Compound & Symmetry & Case & Functional & WF [eV] \\
\hline
Re$_{2}$RuO$_{6}$ & P4$_{2}$/mnm, No. 136 & (110) surface & r2SCAN & 5.54 \\
NiMo & P4/nmm, No. 129 & (103) surface, no spin & r2SCAN & 4.61 \\
Co2FeGa & Fm-3m & (331) surface & r2SCAN & 4.39 \\
CoTe$_{2}$ & Pbca, No. 61 & (104) surface & r²SCAN+rVV10 & 4.86 \\
CrMo$_{3}$ & P4/nmm, No. 129 & (103) surface & r2SCAN & 4.43 \\
Ga$_{2}$Ni$_{3}$As & Pmn2$_{1}$, No. 31 & (100) surface, no spin & r2SCAN & 4.69 \\
Co$_{2}$Th & I4$_{1}$/amd, No. 141 & (105) surface & r2SCAN & 3.54 \\
CoNiCa$_{2}$N$_{2}$ & P4$_{2}$/mnm, No. 136 & (112) surface & PBEsol & 3.35 \\
samarium technetium silicide SmTc$_{2}$Si$_{2}$ & I4/mmm & (001) surface plane & r2SCAN & 2.49 \\
MnSc$_{3}$C$_{4}$ & Immm, No. 71 & (001) surface & r2SCAN & 2.09 \\
RuOs2O6 & Pbcn & (210) surface & r2SCAN & 5.30 \\
GaNi & P2$_{1}$3, No. 198 & (110) surface, no spin & r2SCAN & 4.78 \\
LiCoNi4Ga2 & R-3m & (01-18) surface & PBEsol & 4.48 \\
Mo$_{2}$Ti$_{2}$C$_{3}$ & C2/m, No. 12 & (201) surface & r2SCAN & 3.89 \\
CuPt$_{2}$Fe & I4/mmm, No. 139 & (110) surface & r2SCAN & 4.63 \\
Fe$_{3}$WP$_{2}$ & Pmn2$_{1}$, No. 31 & (110) surface & r2SCAN & 4.38 \\
BiAgMg & Pnma, No. 62 & (101) surface & r²SCAN+rVV10 & 3.87 \\
TiH & Fm-3m, No. 225 & (100) surface & r2SCAN & 4.08 \\
CoPd3S4 & P42/m & (101) surface & PBEsol & 5.31 \\
MgCrN2 & R-3m & (10-14) surface & r2SCAN & 3.96 \\
MnS$_{2}$ & Fd-3m, No. 227 & (110) surface & r²SCAN+rVV10 & 5.63 \\
NiCo$_{3}$U$_{4}$ & P-4m2, No. 115 & (112) surface & r2SCAN & 3.83 \\
Rh$_{6}$CoFe$_{7}$ & P4/mmm, No. 123 & (107) surface & r2SCAN & 4.80 \\
AlGaInMnTi$_{4}$ & Pmmm, No. 47 & (021) surface & r2SCAN & 4.36 \\